According to PBEsol, In₆GaAs₆Sb (R3m, No. 160) (remark: doubtful: it includes the strain energy of another functional's geometry) has a ΔE_f of -0.19 eV atom⁻¹. At the PBEsol level, Pb₂Cd₃SeTe₄ (I4mm, No. 107) (at the lattice parameters of Pb₂Zn₃SeTe₄) shows a computed energy band gap of 0.00 eV.